Calculated properties

According to PET-MAD-S 1.6 (machine-learned potential), Ir3RhAl12 in #44 has a volume of 15 Å³/atom.

At the HSE level, a neutral vacant Se site (VSe) (site 2 of 3) in Zn7S4Se3 in #8 (28-atom cell) shows a mean outward shift of the defect site's first shell of neighbours of -0.252 Å and a largest shift of a host atom of 0.580 Å.